Computed values

BeAlSiPN₂ (Cc, No. 9) was studied in DFT-PBEsol, where its directional harmonic mean hole mass ⟨1/m_h*⟩⁻¹ equals 0.840 m₀, its Voigt–Reuss–Hill shear modulus equals 98.52 GPa, its Young's modulus E in the Hill approximation equals 245.8 GPa, its highest Gamma-point phonon wavenumber of the calculated cell equals 754.4 1/cm, its energy relative to the composition-weighted average of BeAlSiN₃ and BeAlSiP₃ in their Cc forms equals 185.0 meV per atom and its Hill-averaged Poisson ratio equals 0.247.
Within DFT-PBEsol, Rb₃NbSe₃Te (R3m, No. 160) is found to have a directional harmonic mean hole mass ⟨1/m_h*⟩⁻¹ of 1.587 m₀, a Voigt–Reuss–Hill shear modulus of 6.27 GPa, a Young's modulus E in the Hill approximation of 16.47 GPa, a C11 of 18.06 GPa, a C12 of 9.99 GPa and a C13 of 13.60 GPa.
ScInAl2N4 (P-4m2) was studied in DFT-PBEsol, where its directional harmonic mean hole mass ⟨1/m_h*⟩⁻¹ equals 0.992 m₀, its Voigt–Reuss–Hill shear modulus equals 67.74 GPa, its Young's modulus E in the Hill approximation equals 179.2 GPa, its C11 equals 299.4 GPa and its C12 equals 64.87 GPa.
Within DFT-r2SCAN, ordered BaYAgSTe₁.₅Se₀.₅ (Cm, No. 8) is found to have a directional harmonic mean hole mass ⟨1/m_h*⟩⁻¹ of 0.383 m₀, a Voigt–Reuss–Hill shear modulus of 26.80 GPa, a Young's modulus E in the Hill approximation of 67.26 GPa, a highest Gamma-point phonon wavenumber of the calculated cell of 236.4 1/cm, an energy relative to the composition-weighted average of BaYAgSSe₂ and BaYAgSTe₂ in their Cmcm forms of 4.294 meV per atom and a Hill-averaged Poisson ratio of 0.255.
Within WC, Ba2AgP (R3m) is found to have a directional harmonic mean hole mass ⟨1/m_h*⟩⁻¹ of 0.805 m₀.
AgZnAlTe₃ (Cm, No. 8) was studied in PBEsol+SOC, where its directional harmonic mean hole mass ⟨1/m_h*⟩⁻¹ equals 0.156 m₀.
Ca₃MgC₄N₈ (R3̄m, No. 166) was studied in DFT-r2SCAN, where its directional harmonic mean hole mass ⟨1/m_h*⟩⁻¹ equals 0.923 m₀, its highest Gamma-point phonon wavenumber of the calculated cell equals 2134 1/cm and its energy relative to the composition-weighted average of MgCN₂ and CaCN₂ in their R3̄m forms equals 22.08 meV per atom.
Within SCAN+rVV10, ordered Hf₀.₂₅Zr₀.₇₅O₂ (C222, No. 21) (remark: doubtful) is found to have a directional harmonic mean hole mass ⟨1/m_h*⟩⁻¹ of 1.886 m₀.
Within vdW-DF2, Fr₂Cs₂CuBr₃ (Cmmm, No. 65) (remark: doubtful) is found to have a directional harmonic mean hole mass ⟨1/m_h*⟩⁻¹ of 2.039 m₀.
Within DFT-PBEsol, Na₃BaCa₂P₂Sb (Amm2, No. 38) is found to have a directional harmonic mean hole mass ⟨1/m_h*⟩⁻¹ of 0.389 m₀, a Voigt–Reuss–Hill shear modulus of 26.32 GPa, a Young's modulus E in the Hill approximation of 64.17 GPa, a highest Gamma-point phonon wavenumber of the calculated cell of 240.8 1/cm, an energy relative to the composition-weighted average of Na₃Ba₃P₂Sb and Na₃Ca₃P₂Sb in their P6̄2m forms of 9.793 meV per atom and a Hill-averaged Poisson ratio of 0.219.
Within DFT-PBEsol, La2ZnPtO6 (R-3) is found to have a directional harmonic mean hole mass ⟨1/m_h*⟩⁻¹ of 1.868 m₀, a Voigt–Reuss–Hill shear modulus of 51.65 GPa, a Young's modulus E in the Hill approximation of 140.6 GPa, a C11 of 254.2 GPa and a C12 of 157.3 GPa.
Cu₂CdSiTeS₃ (Cm, No. 8) was studied in DFT-r2SCAN, where its directional harmonic mean hole mass ⟨1/m_h*⟩⁻¹ equals 0.803 m₀, its highest Gamma-point phonon wavenumber of the calculated cell equals 482.2 1/cm and its energy relative to the composition-weighted average of Cu₂CdSiS₄ and Cu₂CdSiTe₄ in their I4̄2m forms equals 36.43 meV per atom.
Zn4SeS3Cl4 (P1) was studied in DFT-PBEsol (remark: doubtful), where its directional harmonic mean hole mass ⟨1/m_h*⟩⁻¹ equals 1.467 m₀.
Ba₂SrSO₆ (Fm3̄m, No. 225) was studied in DFT (LDA), where its directional harmonic mean hole mass ⟨1/m_h*⟩⁻¹ equals 1.930 m₀, its Voigt–Reuss–Hill shear modulus equals 72.36 GPa, its Young's modulus E in the Hill approximation equals 184.8 GPa, its Hill-averaged Poisson ratio equals 0.277 and its longitudinal sound velocity v_l (polycrystalline) equals 6.154 km s⁻¹.
Within OFR2, Ba₂AsTaO₆ (Fm3̄m, No. 225) is found to have a directional harmonic mean hole mass ⟨1/m_h*⟩⁻¹ of 0.318 m₀.
Li₂SrSnTeSe₃ (Cm, No. 8) was studied in DFT-r2SCAN, where its directional harmonic mean hole mass ⟨1/m_h*⟩⁻¹ equals 0.686 m₀, its highest Gamma-point phonon wavenumber of the calculated cell equals 341.1 1/cm and its energy relative to the composition-weighted average of Li₂SrSnSe₄ and Li₂SrSnTe₄ in their I4̄2m forms equals 10.26 meV per atom.
Mg₂BeZnSe₄ (I4̄2m, No. 121) was studied in GLLB-SC, where its directional harmonic mean hole mass ⟨1/m_h*⟩⁻¹ equals 0.499 m₀.
Within MVS, Hg2Cd2SeTe3 (Fmm2) is found to have a directional harmonic mean hole mass ⟨1/m_h*⟩⁻¹ of 0.258 m₀.
Within DFT-r2SCAN, HgAlSCl (P3m1) is found to have a directional harmonic mean hole mass ⟨1/m_h*⟩⁻¹ of 0.668 m₀.
Within DFT-r2SCAN, CsClF₂ (Pnnm, No. 58) is found to have a directional harmonic mean hole mass ⟨1/m_h*⟩⁻¹ of 4.323 m₀.
Ti₂Pt₂GaSb (I4̄2d, No. 122) was studied in DFT-PBEsol, where its directional harmonic mean hole mass ⟨1/m_h*⟩⁻¹ equals 0.827 m₀, its Voigt–Reuss–Hill shear modulus equals 58.99 GPa, its Young's modulus E in the Hill approximation equals 156.8 GPa, its C11 equals 211.4 GPa and its C12 equals 125.7 GPa.
LiCuGa₂Se₂S₂ (C2, No. 5) was studied in DFT-PBEsol, where its directional harmonic mean hole mass ⟨1/m_h*⟩⁻¹ equals 0.459 m₀, its Voigt–Reuss–Hill shear modulus equals 26.88 GPa, its Young's modulus E in the Hill approximation equals 70.22 GPa, its highest Gamma-point phonon wavenumber of the calculated cell equals 433.1 1/cm, its energy relative to the composition-weighted average of LiCuGa₂Se₄ and LiCuGa₂S₄ in their I4̄2m forms equals 1.528 meV per atom and its Hill-averaged Poisson ratio equals 0.306.
ordered KLiS₀.₅Se₀.₅ (P4mm, No. 99) was studied in WC (remark: doubtful), where its directional harmonic mean hole mass ⟨1/m_h*⟩⁻¹ equals 1.022 m₀.
AgAlSnTe₂S₂ (C2, No. 5) was studied in DFT (LDA) (remark: doubtful), where its directional harmonic mean hole mass ⟨1/m_h*⟩⁻¹ equals 0.725 m₀.